Calculated properties

| crystal | space group | theory | atomic volume [A^3/atom] |
|---|---|---|---|
| Ba6RhZn2 | P2_1/c, No. 14 | r2SCAN | 45.0 |
| Cs2RbPa3S8 | P1, No. 1 | r2SCAN+rVV10 | 34.4 |
| Rb3La2YTe6 | C2/m, No. 12 | r2SCAN+rVV10 | 39.2 |
| Y2ScZrAs4 | P2/m, No. 10 | r2SCAN | 22.4 |
| LiGd2IrO6 | P21/c | r2SCAN | 11.6 |
| Ca4Au3Si | Pmm2 | r2SCAN | 25.0 |
| Sr2Rh | Fm-3m, No. 225 | r2SCAN | 32.2 |
| Y2PdAg | Fm-3m, No. 225 | r2SCAN | 22.6 |